Calculated properties

| compound | space group | system | method | median mean free path (MFP) of heat-conducting phonons [nm] | thermal-conductivity-weighted median phonon group velocity [km s⁻¹] | median lifetime of heat-carrying phonons [ps] |
|---|---|---|---|---|---|---|
| Ba3CoScO6 | R-3c | at 300 K | r2SCAN+U | 27 | 2.9 | 11 |
| InAuO2 | R-3m, no. 166 | calculated at 300 K | r2SCAN | 87 | 2.3 | 35 |
| kesterite-type SnMgCu2Se4 | - | calculated at 300 K | r2SCAN | 170 | 2.2 | 62 |
| NiPt(BO3)2 | R-3 | at 300 K | r2SCAN+U | 110 | 3.6 | 27 |